DFT results

Mg3PtAu2 (P4/mmm, No. 123) | r²SCAN | bulk modulus B0 104 GPa
ScBiS3 (R3c, No. 161), +2% (0001) biaxial strain, out-of-plane dimension fixed | HSE06 (remark: doubtful) | me* 0.62 m₀
Pd8Si2Bi (C2/m) | r2SCAN+SOC (remark: doubtful: it includes the strain energy of another functional's geometry) | formation energy from the elements -0.49 eV/atom
SrPtH4 (Immm, No. 71), sheared by +2.25% between the [001] and [100] axes | HSE06 | calculated band-gap energy 2.48 eV
double perovskite Ba2GdSbO6 | LDA | max. atomic spin moment ms 6.867 Bohr magnetons
CdScPS (R3m, No. 160) | RPA@r2SCAN | formation energy from the elements -1.00 eV/atom
MnCdAl2 (I4/mmm, No. 139) | PBEsol | volume 15.3 Å³ per atom
Ti3Nb3CN5 (P3m1, No. 156), same cell size and shape as Ti3Cr3CN5 | HSE06 | density of states within about 0.4 eV of the Fermi energy 0.323 states/eV per atom
BiY2FeO6 (R3, No. 146) | PBEsol+DMFT (remark: not the ground state) | long-time d-shell moment in the paramagnet (maximum over sites) 4.723 Bohr magnetons | max. d-shell μ_inst 4.750 Bohr magnetons
BeCdSiO4 (I-4, No. 82) | HSE06 | formation energy from the elements -2.45 eV/atom
CaInSn4 (Immm, No. 71), same cell size and shape as SrInSn4 | PBEsol | optical reflectivity at a wavelength of 589 nm 75.55 % | n at 589 nm 2.157 | imaginary part of the refractive index at 589 nm 5.032 | n at 193 nm 0.378 | imaginary part of the refractive index at 193 nm 1.991
BaAu2SiSe4 (I222) | optB88-vdW | volume 28.2 Å³ per atom
Ga2TeS (P-3m1), +1.6% uniaxial strain along [1-100] | BEEF-vdW | E_strained − E_unstrained 1.183 meV/atom | axial stress under uniaxial loading (tensile positive) 0.976 GPa
C3Si7 (Cm, No. 8), +2.4% (001) biaxial strain, out-of-plane dimension fixed | v2-sregTM | density of states within about 0.2 eV of the Fermi energy 0.101 states/eV per atom
Sr2NaO2I (R-3m, No. 166), same cell size and shape as Sr2AgO2I | PBEsol | mean nearest-neighbour (NN) spacing 2.414 Å | mean distance d_avg of the 2 nearest atoms from the Na site 2.106 Å
IrCo3Ni (Imm2, No. 44), under biaxial strain of -1% in the (010) plane | PBEsol | volume 11.1 Å³ per atom